RPBE predicts that diffusion of the pair of substitutional Mn and a vacancy on Ru sites along the Σ3 (112)[1-10] symmetric tilt grain boundary in CsCl-type RuAl (remark: not checked against measurements; a path might leave an antisite behind) has a migration energy along [11-1] of 2.77 eV, a lowest activation energy for migration along the boundary minus that in the bulk of 0.02 eV and a migration barrier in the easiest direction minus the bulk's, plus the segregation energy of -0.31 eV.
r2SCAN meta-GGA gives migration of the complex of substitutional Si and a vacancy on Ni sites along the Σ3 (112) symmetric tilt grain boundary about [1-10] in CsCl-structured NiAl (remark: not checked against measurements; the defect's lowest form includes an antisite, and might come apart; a path might leave an antisite behind; a lower path may exist) a migration energy along [1-10] of 2.30 eV, a migration energy along [11-1] of 2.86 eV, a lowest activation energy for migration along the boundary minus that in the bulk of -0.20 eV and a migration barrier in the easiest direction minus the bulk's, plus the segregation energy of -0.87 eV.
optB86b-vdW on r2SCAN geometries predicts that Ag hopping between interstitial positions in Ni3Si in Pm-3m (remark: not checked against measurements) has a migration barrier in all three dimensions of 1.57 eV and a solution energy at the highest saddle point, relative to bulk Ag of 6.26 eV.
DFT (PBEsol) gives Ge hopping between interstitial positions in Cu2O in Pn-3m (path: the lowest for long-range travel, charge +2) (remark: not checked against measurements) a migration barrier E_m of 0.14 eV.
r2SCAN meta-GGA predicts that Ni hopping between interstitial positions in MgO in Fm-3m (path: the lowest for long-range travel, charge +2) (remark: not checked against measurements) has a migration barrier E_m of 0.33 eV.
PBEsol on r2SCAN geometries predicts that Mg migration by the vacancy mechanism in Ti2AlN in P63/mmc (on Al's site, paired with a vacancy of Al) (remark: not checked against measurements; activation energies built on it missed their lab check) has an in-plane migration barrier, (001) plane of 0.78 eV and an energy of the highest solute–vacancy exchange transition state above the lowest-energy solute–vacancy pair of 0.72 eV.
optB86b-vdW on r2SCAN geometries gives Co diffusing by the vacancy mechanism in AlSc in Pm-3m (on the Al sublattice, in a pair with one Al vacancy) (remark: not checked against measurements; the whole cell distorts, so it may depend on the cell's size; an upper bound; activation energies built on it missed their lab check) a migration barrier in all three dimensions of 2.43 eV and an energy of the highest solute–vacancy exchange transition state above the lowest-energy solute–vacancy pair of 2.16 eV.
RPBE on r2SCAN geometries gives Zr migration by the vacancy mechanism in Ru2Al3 in I4/mmm (on Al's site, paired with a vacancy of Al) (remark: not checked against measurements; a lower, disordered structure isn't counted; an upper bound; activation energies built on it missed their lab check) an in-plane migration barrier, (001) plane of 1.26 eV, an E_m (3D), upper bound of 3.46 eV and an energy of the highest solute–vacancy exchange transition state above the lowest-energy solute–vacancy pair of 0.69 eV.